Computed values

We ran r2SCAN on Au2LaF8 [I422, no. 97] and found that its shortest Au–F bond length is 2.02 angstrom and its shortest La–F bond length is 2.43 angstrom.